Calculated properties

compound; symmetry; system; theory; remark; isotropic part of the zinc-67 hyperfine coupling [MHz]; axial component (A∥ − A_iso)/2 of the ⁶⁷Zn hyperfine tensor [MHz]
ZnO (zinc oxide); -; Se_O, charge +1, spin 1/2, about C1 symmetry, nucleus: Zn with 3 O at 1.93 to 1.95 Å and 1 Se at 2.39 Å, 2.39 Å from the atom with the most spin; DD-PBE0 on HSE06 geometries; the isotropic part lacks core polarization; -14.8; 2.69
InGaZnO₄ (IGZO); P2/m; Zn_Ga–Zn_Ga center, Ga and Zn ordered in rows, charge +1, spin 3/2, about Cs symmetry, nucleus: Zn with 4 O at 1.95 to 2.00 Å, part of the defect, 2.52 Å from the atom with the most spin; r2SCAN on HSE06 geometries; the isotropic part lacks core polarization; -9.39; 1.45